thermal ALD of NiSi from Ni(TMEDA)Cl₂ followed by SiH₃Cl on the Ni/Si-terminated NiSi(010) surface (cell axes ordered b < a < c), doses: 10 Pa for 2 s then 100 Pa for 10 s, with 5 s purges, tmeda: tetramethylethylenediamine | a mean-field microkinetic model on rev-vdW-DF2 (worse than guessing on published processes) (remark: this model missed its lab check; growth from the precursor alone may be false; the model has no sink for the precursor's carbon, so any that stays limits growth; some by-products' volatility is assumed; saturation is unsure, as dense layers rebuild the surface; self-limited growth, off the film's composition, with solid Si3N4 favoured; the amount may depend on the film's assumed reach) | net Ni GPC at 400 °C 26 atoms/nm² | net Si GPC at 400 °C 52 atoms/nm²
Ni growth on Ni(111) by thermal ALD with Ni(tmeda)Cl₂ and H₂O pulses, in that order, doses: 10 Pa for 2 s then 100 Pa for 10 s, with 5 s purges, tmeda: tetramethylethylenediamine | a mean-field microkinetic model on RPBE//rev-vdW-DF2 (worse than guessing on published processes) (remark: this model missed its lab check; the model has no sink for the precursor's carbon, so any that stays limits growth; the precursor may be bound too weakly, as this method favours another spin; no growth of Ni, with solid C favoured; that may be false, as this functional puts deposition too far uphill) | net Ni GPC at 100 °C 0.00 atoms/nm² | net Ni GPC at 200 °C 0.00 atoms/nm² | net Ni GPC at 300 °C 0.029 atoms/nm²